Computed values

Formula & Space group & System & Functional & E$_{vac}$ − E$_{CBM}$ [eV] \\
\hline
Ag$_2$HgGeSSe$_3$(010) surface & Cm, no. 8 & 8.3 Å slab & r²SCAN & 4.43 \\
InSbTe2 & R3m & (11-20) surface, 4.3 Å film & sX-LDA & 3.85 \\
SrHOI(11-20) surface & P6$_3$mc, no. 186 & 6.3 Å slab & HISS & 1.67 \\
WSTe & - & atomically thin sheet & HISS & 3.58 \\